We ran r2SCAN+SOC on AgCu2I4 [I-4] and found that its density of states within about 0.4 eV of the Fermi energy is 0.679 states/eV per atom.
We ran HSE06 on NaCl-type scandium monosulfide and found that its density of states within about 0.4 eV of the Fermi energy is 0.400 states/eV per atom.
When NbW4Mo5 [P4/mmm] is calculated with r2SCAN+SOC, the density of states within about 0.4 eV of the Fermi energy is 0.480 states/eV per atom.
We ran BEEF-vdW on the As_Ge defect in TiRuGe [Pnma] (1/8 substitution) and found that its density of states within about 0.4 eV of the Fermi energy is 0.618 states/eV per atom.